DFT results

Crystal & Symmetry & Case & experimental value & Theory & Remark & Result \\
\hline
Cd5HgO6 & C2/m & -0.8% biaxial strain in the (001) plane & - & hybrid DFT (HSE06) & doubtful & calculated bandgap 0.26 eV \\
intermetallic Mn$_2$PtPd & Pmmm & - & - & DFT (PBEsol) & not the ground state; doubtful & formation enthalpy -0.17 eV per atom \\
barium monoxide (BaO) & P6$_3$mc & - & BaO (rocksalt, Fm-3m): band gap 4.0 eV & DFT (PBEsol) & - & calculated bandgap 2.19 eV \\
intermetallic CoPtNi & P3m1 & - & - & WC & - & mean density of states in a window of roughly ±0.2 eV centred on E$_F$ 1.155 states/eV per atom; Fermi velocity averaged over the Fermi surface 3.304 10⁵ m/s; spin polarization near the Fermi level -69.71 %; maximum spin magnetic moment on a single atom 1.845 Bohr magnetons \\
Pb$_3$Mg$_2$Se$_5$ (lead magnesium selenide) & R$\bar{3}$m & under biaxial strain of +2% in the (11$\bar{2}$0) plane & - & MACE-MPA-0 (machine-learned potential) & - & energy difference ΔE with respect to the unstrained lattice 5.123 meV/atom; average in-plane stress (tensile positive) 1.521 GPa \\
Ir$_3$RuO$_8$ (iridium ruthenium oxide) & Immm & - & - & DFT (LDA) & doubtful: it includes the strain energy of another functional's geometry & formation enthalpy -1.33 eV per atom \\
8H-carborundum & - & under biaxial strain of -1.6% in the (11$\bar{2}$0) plane & unstrained SiC (3C, F-43m): smallest direct gap 5.8 eV (X5v-X1c critical point transition, assigned with band calculation, reflectivity) & DD-PBE0 & - & calculated minimum direct band gap 3.803 eV \\
intermetallic FePd$_7$ & Fm$\bar{3}$m & under biaxial strain of +1.5% in the (110) plane & - & PBEsol+DMFT & - & largest long-lived d-shell local moment in the paramagnetic state 3.144 Bohr magnetons; largest unscreened (instantaneous) d-shell local moment 3.233 Bohr magnetons \\
Re3Si & Fm-3m & - & - & optB86b-vdW & - & elastic stiffness c44 42.43 GPa; ν$_H$ 0.436; polycrystalline longitudinal sound velocity 4.706 km s⁻¹; polycrystalline transverse sound velocity 1.583 km s⁻¹; Debye temperature (elastic) 221.3 K \\
BaSbTe$_2$F & P4/mmm & - & - & DFT (LDA) & - & formation enthalpy -1.35 eV per atom \\
Bi$_2$CN$_2$O$_2$ & P6$_3$/mmc & - & - & DFT (r2SCAN) & - & ρ$_{calc}$ 7.419 g/cm^3; mean nearest-neighbour distance 1.845 Å; a-axis length 3.912 Å; c 16.55 Å; ⟨d$_{NN}$⟩ (Bi site, 3-fold coordination) 2.348 Å \\
intermetallic LiVPtHg & F$\bar{4}$3m & - & - & DFT (PBEsol) & - & elastic stiffness c44 67.24 GPa; ν$_H$ 0.391; polycrystalline longitudinal sound velocity 3.954 km s⁻¹; polycrystalline transverse sound velocity 1.675 km s⁻¹; Debye temperature (elastic) 229.3 K \\
Ag$_2$Li$_2$TiS$_4$ (silver lithium titanium sulfide) & I$\bar{4}$2m & - & - & DFT (r2SCAN) & - & strong-absorption onset (α = 10 μm⁻¹) 2.510 eV; reflectivity at 589 nm 24.48 %; real part of the complex refractive index at 589 nm 2.959; optical extinction coefficient at a wavelength of 589 nm 0.004; real part of the complex refractive index at 193 nm 2.033; optical extinction coefficient at a wavelength of 193 nm 0.940 \\
intermetallic Nb$_5$Co$_2$ & I4/mmm & - & - & MACE-MPA-0 (machine-learned potential) & - & elastic stiffness c44 38.00 GPa; ν$_H$ 0.386; polycrystalline longitudinal sound velocity 5.606 km s⁻¹; polycrystalline transverse sound velocity 2.413 km s⁻¹; Debye temperature (elastic) 321.9 K \\
intermetallic Co$_4$Pd & R$\bar{3}$m & in the ferromagnetic phase & - & DFT (r2SCAN) & doubtful: it includes the strain energy of another functional's geometry & formation enthalpy 0.07 eV per atom \\
intermetallic MnRuPtGa & R3m & - & - & DFT (PBEsol) & - & net magnetic moment μ 0.00 μB/atom \\
CaRhCoSnSi & Imm2 & - & - & SevenNet-0 (machine-learned potential) & - & G$_{VRH}$ 27.42 GPa; Young's modulus (Voigt–Reuss–Hill average) 74.53 GPa; ν$_H$ 0.359; polycrystalline longitudinal sound velocity 4.489 km s⁻¹; polycrystalline transverse sound velocity 2.106 km s⁻¹; Debye temperature (elastic) 265.8 K \\
W2Pd2AgAu & Imma & at 12 GPa & - & SCAN+rVV10 & - & calculated bandgap 0.00 eV \\
Y$_6$ScGaN$_8$ (yttrium scandium gallium nitride) & P2/m & - & - & DFT (r2SCAN) & - & calculated minimum direct band gap 0.759 eV \\
intermetallic Au$_3$In$_2$ & P$\bar{3}$m1 & - & - & DFT (LDA) & - & calculated bandgap 0.00 eV \\
C$_4$I$_2$F$_6$Te & C2/c & - & - & r2SCAN+D4 & without LO-TO splitting & highest phonon wavenumber at q = 0 (without LO–TO splitting) 1762 cm-1 \\
Pb$_2$SnZnSe$_4$ (lead tin zinc selenide) & P4/mmm & - & - & PET-MAD-S 1.6 (machine-learned potential) & - & formation enthalpy -0.50 eV per atom \\
sulfur(IV) oxide (SO$_2$) & Aea2 & - & - & r2SCAN+D3(BJ) & - & CBM effective mass 2.40 m0 \\
CsMoBr6 & R-3m & - & - & LAK & - & maximum spin magnetic moment on a single atom 1.153 Bohr magnetons \\